Ti₂NbGe₆ (space group C222, orthorhombic) / r2SCAN / Drude plasma frequency: 4.16 eV / root-mean-square Fermi velocity: 5.81 ×10⁵ m/s / bulk resistivity × electron mean free path: 17.6 ×10⁻¹⁶ Ω m² / lowest plasma frequency ωp: 3.96 eV / maximum plasma frequency: 4.31 eV / best-axis ρλ: 16.2 ×10⁻¹⁶ Ω m²
wurtzite-derived Zn₃MoN₄ / HSE06 / computed minimum vertical gap between the valence and conduction bands: 3.56 eV / computed Eg (with SOC): 3.28 eV
BaMg₂MnH₈ (space group P4₂/mmc, tetragonal) / r2SCAN / formation energy: -0.37 eV/atom
Sr₂Au₃Ga₄Ge (space group P4̄m2, tetragonal) / r2SCAN / average Bader volume of Sr: 19.0 Å3 / average Bader volume of Au: 27.7 Å3 / average Bader volume of Ga: 17.4 Å3 / average Bader volume of Ge: 22.8 Å3
C₈H₉BF₅NS (space group P1̄, triclinic) / r²SCAN+rVV10 / electron effective mass: 1.30 m_e
Sr3Sn2N2 (space group I4/mmm) / r2SCAN / unscreened free-electron (Drude) plasma energy: 3.76 eV / smallest eigenvalue of the unscreened plasma frequency tensor: 1.37 eV / lowest plasmon energy: 11.81 eV / solar absorptivity of the opaque material: 53 % / luminous transmittance T_lum for a 10 nm thin film: 54 % / width of the hyperbolic region: 1.04 eV
TlTaTeO₆ (space group P312, trigonal) / r2SCAN / mean net atomic charge of Tl from Bader analysis: 0.88 e / mean net atomic charge of Ta from Bader analysis: 3.01 e / mean net atomic charge of Te from Bader analysis: 3.42 e / mean net atomic charge of O from Bader analysis: -1.22 e
PuVCl6 (space group C2/m) / r²SCAN+U+rVV10 / occupation n_6d per Pu atom: 1.9 / occupation n_5f per Pu atom: 5.1 / centroid of the occupied Pu 5f PDOS (EF = 0): -1.31 eV / occupation n_3d per V atom: 3.4 / centroid of the occupied V 3d PDOS (EF = 0): -2.33 eV / occupation n_3p per Cl atom: 5.4